Calculated properties

Calculations on a surface Ti atom (bonded to 5 O, and to O of the adsorbate; 0.7 Å below the adsorbate-free surface's top heavy atom) beside intact adsorbed EtCOOH on bare anatase TiO2(101) (coverage 0.86 per nm²) with r²SCAN+rVV10 yield a shortest Ti-O bond distance of 1.82 Å, a Ti-O bond length (max) of 2.09 Å and a Ti–O bond length to the adsorbate of 2.09 Å.